Computed values

formula	functional	remark	result
non-crystalline Se0.66Ge0.25Si0.09	r2SCAN+rVV10	a learned potential made the glass	density 3.910 g/cm³; Young's modulus 13.3 GPa; mean coordination 2.67; mean bond length 2.357 Å; formation energy -0.256 eV/atom
non-crystalline silicon magnesium oxynitride (Mg/(Si+Mg) = 0.47, N/(N+O) = 0.43)	r2SCAN+rVV10	a learned potential made the glass	density 2.870 g/cm³; Young's modulus 142 GPa; mean coordination of the cations 4.35; mean bond length 1.889 Å; formation energy -2.16 eV/atom
non-crystalline Si0.5Al0.29K0.21O1.54	r2SCAN with HSE06's shift	a learned potential made the glass	calculated Tauc gap 6.33 eV; refractive index at 633 nm 1.485
non-crystalline Al0.5Si0.42La0.08O1.71	a learned potential	-	density 2.888 g/cm³; number density 73.87 atoms/nm³; mean coordination of the cations 4.396
non-crystalline Si0.71Al0.29O1.86	r²SCAN	a learned potential made the glass	calculated gap with tail states 4.83 eV
non-crystalline Se0.57As0.36S0.07	r²SCAN	a learned potential made the glass	static dielectric constant 10.2
non-crystalline zirconium lanthanum hafnium oxynitride (La/(Zr+La+Hf) = 0.24, Hf/(Zr+La+Hf) = 0.15, N/(N+O) = 0.48)	r2SCAN+rVV10	a learned potential made the glass	density 6.267 g/cm³; Young's modulus 124 GPa; mean coordination of the cations 5.82; mean bond length 2.245 Å; formation energy -2.68 eV/atom
amorphous Ta57Ga34La9 oxide	r2SCAN with HSE06's shift	a learned potential made the glass	calculated Tauc gap 4.97 eV; refractive index at 633 nm 1.985
non-crystalline Te0.45Ge0.21S0.21Sb0.13	r2SCAN with HSE06's shift	a learned potential made the glass	refractive index at 1550 nm 3.608
non-crystalline Zn0.58In0.42Ox	r²SCAN	a learned potential made the glass	static dielectric constant 14.4
non-crystalline Sn0.41In0.28Hf0.24Zn0.07O1.79	r2SCAN+rVV10	a learned potential made the glass	density 7.281 g/cm³; Young's modulus 122 GPa; mean coordination of the cations 5.84; mean bond length 2.100 Å; formation energy -2.25 eV/atom
amorphous Ti48Ta25Ge20Nb7 oxide	r²SCAN	a learned potential made the glass	static dielectric constant 18.7